First-principles data

compound; case; method; remark; ΔE_seg referenced to the film's central layers (negative if exothermic) [eV per La]
free-standing ZrO₂ slab (parent phase: monoclinic P21/c, orientation: (001), cation layers: 6); 2×1 lateral cell (54 Å²), no adsorbates, 1 substitutional La at Zr sites and 1 H_i, dopants in cation layer 1 from the surface; PBEsol on r²SCAN+rVV10 geometries; the same calculation in r2SCAN+rVV10 missed its lab check; -1.971